Computed values

HISS gives the (100) surface of CoPdNi (C2/m) (15.9 Å film) (remark: doubtful: it includes the strain energy of another functional's geometry) a surface energy of 1.28 J/m2.
r²SCAN predicts that Fe4PtPd3 (Cmmm, #65) has a lattice constant a of 5.435 Å, a lattice constant b of 7.445 Å and a lattice constant c of 5.437 Å.
HSE gives the (010) facet of LiTlZnSe2 (C2/m, #12) (slab thickness = 8.3 Å) a surface energy of 0.30 J/m2.
HSE gives Zn substituting for Hg in Cd3HgS4 (P-43m) (1 in 4) (remark: doubtful: it includes the strain energy of another functional's geometry) a substitution energy of -1.36 eV.
HSEsol predicts that La2Pd4Sn3Ge (C222) has a density of states within about 0.4 eV of the Fermi level of 0.443 states/eV per atom.
r²SCAN gives Ti2GaN (R3m, #160) a volume of 12.9 Å³/atom.
r2SCAN+SOC predicts that the (11-20) facet of HgP2 (Cm, #8) (slab thickness = 10.0 Å) (remark: doubtful: it includes the strain energy of another functional's geometry) has a surface energy of 0.40 J/m2.
GGA-PBEsol predicts that Rb2HfCl6 (R-3) has a formation energy of -2.07 eV/atom.
r²SCAN predicts that the (010) surface of Pt2B (Fddd) (10.7 Å film) has a density of states within about 0.2 eV of the Fermi level of 0.350 states/eV per atom.
GGA-PBEsol gives ordered Cd0.25Hg0.25Zn0.5Te (Pm, #6) a volume of 31.1 Å³/atom.
GGA-PBEsol predicts that the (10-10) facet of SrCu3 (P6_3/mmc, #194) (slab thickness = 10.8 Å) (remark: doubtful) has a density of states within about 0.2 eV of the Fermi level of 0.491 states/eV per atom.
HSE predicts that the (100) facet of MoNi8 (I4/mmm, #139) (slab thickness = 11.2 Å) has a calculated band gap of 0.00 eV.
GGA-PBEsol gives ZrNi8 (I4/mmm) a volume of 11.4 Å³/atom.
SevenNet-l3i5 (machine-learned potential) gives ordered NiGe0.5Si0.5 (P2_1/m, #11) a lowest optical phonon at the zone centre (negative if imaginary) of 111.9 cm⁻¹.
HSE predicts that CoPt5 (P4/mmm, #123) has a density of states within about 0.2 eV of the Fermi level of 0.482 states/eV per atom, a spin polarisation near the Fermi level of -34.94 % and a largest spin moment on one atom of 2.357 μB.
HSE predicts that the (001) facet of MnCoPt2Ni2 (P2/m, #10) (slab thickness = 19.0 Å) has a calculated band gap of 0.00 eV.